First-principles data

rVV10 gives Mg5C (R-3m) a bulk modulus B$_{0}$ of 37 GPa.
DFT-PBEsol gives rhombohedral PbLaZnNbO$_{6}$ (R3) a bulk modulus B$_{0}$ of 120 GPa.
DFT-PBEsol gives monoclinic CsRb$_{3}$O$_{4}$ (C2) a bulk modulus B$_{0}$ of 31 GPa.
DFT-PBEsol predicts that rhombohedral Y$_{2}$SbTe (R3m) has a bulk modulus B$_{0}$ of 65 GPa.
PET-OMAD-S (machine-learned potential) gives GaTaO4 (I41md) a bulk modulus B$_{0}$ of 213 GPa.
PET-MAD-S 1.6 (machine-learned potential) predicts that rhombohedral Cu$_{3}$TaS$_{3}$Te (R3m) has a bulk modulus B$_{0}$ of 40 GPa.
rVV10 gives monoclinic MgTaVO$_{2}$F$_{8}$ (Cm) a bulk modulus B$_{0}$ of 26 GPa.
DFT-HSE06 gives tetragonal BaMn$_{2}$PAs (I4mm) (remark: doubtful: it relaxed to a cell whose proportions differ from the given one's by over 8%) a bulk modulus B$_{0}$ of 46 GPa.